Computed values

MEAM (force field) gives MnCo [Pm-3m] (+2.4% biaxial strain in the (110) plane) an E_strain of 10.25 meV per atom and an average in-plane stress (tensile positive) of 5.724 GPa.
WC predicts that MnCoIrSn [Pmmm] has an electronic DOS in a window of about ±0.2 eV centered on the Fermi energy of 0.719 states/eV per atom, an average electron speed at the Fermi level of 2.285 10⁵ m/s, a spin polarization ratio near the Fermi energy of 11.14 % and a largest local spin magnetic moment μ_spin of 3.356 Bohr magnetons.
LDA predicts that Ga2Al4P3Sb3 [P3m1] (on the lattice of Ga2Al4P3As3) has an electronic DOS in a window of about ±0.4 eV centered on the Fermi energy of 0.076 states/eV per atom.
HSE06+D3(BJ) gives VSe2 [R3m] (remark: without LO-TO splitting) a highest optical phonon frequency at Γ of 387 1/cm.
PBEsol gives V3C4 [Immm] (on the lattice of V3B4) a lowest q = 0 optical phonon frequency ν_opt (minus sign if imaginary) of 115.4 1/cm.
PBEsol gives RhAsSe [Pmn2_1] a cell volume per atom of 17.9 Å³/atom.
HSE06 gives InGaAlAs3 [Pmm2] a calculated smallest direct gap of 1.327 eV.
SevenNet-0 (machine-learned potential) gives KLi2BiS4 [I-42m] a formation enthalpy of -0.71 eV atom⁻¹.